DFT results

Compound & Theory & Remark & Result \\
\hline
CHCHC(O)CHC* → CCHC(O)CHC* + H* on Ru(0001) & rev-vdW-DF2 & this method missed its lab check & activation barrier from the adsorbed reactant 0.27 eV \\
the reaction MoCl2* → MoCl* + Cl* on Si-terminated tetragonal MoSi2(112) & r2SCAN+rVV10//rev-vdW-DF2 & the same calculation in rev-vdW-DF2 missed its lab check & activation barrier from the adsorbed reactant 0.85 eV \\
elementary step CH3CHCHC(CH3)O* + * → CH3CCHC(CH3)O* + H* on RuAl(100) with Al termination & optB88-vdW//rev-vdW-DF2 & the same calculation in rev-vdW-DF2 missed its lab check & activation barrier from the adsorbed reactant 1.33 eV; energy of the transition state relative to the gas-phase reactant -1.50 eV \\
the reaction POF3* → PF3* + O* on Rh(211) & RPBE//rev-vdW-DF2 & - & activation barrier from the adsorbed reactant 0.06 eV; energy of the transition state relative to the gas-phase reactant 0.12 eV \\